First-principles data

formula & symmetry & case & functional & result \\
\hline
K$_2$TiTeO$_6$ & No. 225 & - & r2SCAN+D3(BJ) & minimum optical phonon frequency ω$_{min}$ at the Γ point (imaginary modes negative) 170.4 1/cm; relative permittivity ε$_r$ (electronic contribution, averaged over directions) 4.886; mean long-wavelength refractive index 2.210; birefringence (n$_e$ − n$_o$) 0.000 \\
YRu$_2$P$_2$ & No. 139 & sheared by +3.38% between the [100] and [001] axes & HSE06 & minimum optical phonon frequency ω$_{min}$ at the Γ point (imaginary modes negative) 107.8 1/cm \\
LiMgP & No. 166 & - & PBEsol+D3(BJ) & minimum optical phonon frequency ω$_{min}$ at the Γ point (imaginary modes negative) 142.0 1/cm \\
SnGeBi2Te5 & R3m & +0.8% uniaxial strain along [1-100] & r2SCAN+rVV10 & minimum optical phonon frequency ω$_{min}$ at the Γ point (imaginary modes negative) 24.26 1/cm \\
BaLaAgS$_3$ & No. 63 & - & SevenNet-l3i5 (machine-learned potential) & minimum optical phonon frequency ω$_{min}$ at the Γ point (imaginary modes negative) 42.26 1/cm \\
Ag$_2$CaGeCl$_6$ & No. 146 & - & MACE-MPA-0 (machine-learned potential) & minimum optical phonon frequency ω$_{min}$ at the Γ point (imaginary modes negative) 26.04 1/cm \\
CaScCu$_2$Si$_2$ & No. 164 & - & PBEsol & minimum optical phonon frequency ω$_{min}$ at the Γ point (imaginary modes negative) 81.51 1/cm \\
ordered In$_{0.75}$Al$_{0.25}$As$_{0.5}$Sb$_{0.5}$ & No. 156 & under uniaxial strain of +1% in the [0001] direction & PET-OMAD-S (machine-learned potential) & minimum optical phonon frequency ω$_{min}$ at the Γ point (imaginary modes negative) 29.26 1/cm \\
TaZrCrRu & No. 99 & - & r²SCAN & minimum optical phonon frequency ω$_{min}$ at the Γ point (imaginary modes negative) 116.6 1/cm \\
MoW3N4 & Amm2 & - & PBEsol & minimum optical phonon frequency ω$_{min}$ at the Γ point (imaginary modes negative) 92.08 1/cm \\
CdTa2O6 & C2/m & - & r²SCAN & minimum optical phonon frequency ω$_{min}$ at the Γ point (imaginary modes negative) 83.77 1/cm; mean phonon thermal conductivity κ$_{ph}$ at a temperature of 300 K 4.824 W/(m K); isotropic average of the lattice thermal conductivity tensor at 300 K in the absence of isotopic disorder 4.840 W/(m K) \\
palmierite-type Sr$_3$V$_2$O$_8$ & - & (0001) biaxial strain, ε = -2.4% & r²SCAN & minimum optical phonon frequency ω$_{min}$ at the Γ point (imaginary modes negative) -40.03 1/cm; relative permittivity ε$_r$ (electronic contribution, averaged over directions) 3.663; mean long-wavelength refractive index 1.914; birefringence (n$_e$ − n$_o$) 0.010 \\
Ni$_2$RhAl & No. 123 & - & PBEsol & minimum optical phonon frequency ω$_{min}$ at the Γ point (imaginary modes negative) 174.8 1/cm \\
ordered In$_{0.8}$Al$_{0.2}$P$_{0.8}$As$_{0.2}$ & No. 44 & biaxially strained by +3% in the (010) plane, cell otherwise fixed & HSE06 & minimum optical phonon frequency ω$_{min}$ at the Γ point (imaginary modes negative) 54.02 1/cm \\
In$_2$SbSe & No. 123 & - & PBEsol & minimum optical phonon frequency ω$_{min}$ at the Γ point (imaginary modes negative) 20.54 1/cm \\
Heusler ZrPd2Al & Fm-3m & +3% biaxial strain in the (001) plane & MACE-MPA-0 (machine-learned potential) & minimum optical phonon frequency ω$_{min}$ at the Γ point (imaginary modes negative) 86.47 1/cm \\
4Hb-TaS2 & P63/mmc & - & r2SCAN+D3(BJ) & minimum optical phonon frequency ω$_{min}$ at the Γ point (imaginary modes negative) 19.43 1/cm \\
Al3P2As & Pmm2 & - & GFN1-xTB (tight binding) & minimum optical phonon frequency ω$_{min}$ at the Γ point (imaginary modes negative) 63.32 1/cm \\
Cs$_2$CaCd$_2$S$_4$ & No. 12 & +2.4% strain along [100], no Poisson relaxation & r²SCAN & minimum optical phonon frequency ω$_{min}$ at the Γ point (imaginary modes negative) 38.89 1/cm; relative permittivity ε$_r$ (electronic contribution, averaged over directions) 4.193; mean long-wavelength refractive index 2.048 \\
ordered W$_{0.5}$Mo$_{0.5}$Ge$_{0.5}$Si$_{1.5}$ & No. 123 & - & PBEsol & minimum optical phonon frequency ω$_{min}$ at the Γ point (imaginary modes negative) 87.92 1/cm; basal-plane resistivity due to electron-phonon scattering at 300 K 17.91 μΩ·cm; e-ph resistivity at 300 K (I ∥ c) 11.99 μΩ·cm; electron-phonon coupling strength λ 0.101; mean free path of electrons at 300 K 33.10 nm \\
TiNiCoAl & No. 216 & under 8 GPa pressure & SevenNet-l3i5 (machine-learned potential) & minimum optical phonon frequency ω$_{min}$ at the Γ point (imaginary modes negative) 96.15 1/cm \\
Cu$_2$CdSnSSe$_3$ & No. 8 & - & r²SCAN & minimum optical phonon frequency ω$_{min}$ at the Γ point (imaginary modes negative) 50.27 1/cm \\
MgAuAl$_4$ & No. 12 & - & PBEsol & minimum optical phonon frequency ω$_{min}$ at the Γ point (imaginary modes negative) 64.05 1/cm \\
IrO2 & P42/mnm & - & PET-OMAD-S (machine-learned potential) & minimum optical phonon frequency ω$_{min}$ at the Γ point (imaginary modes negative) 168.6 1/cm \\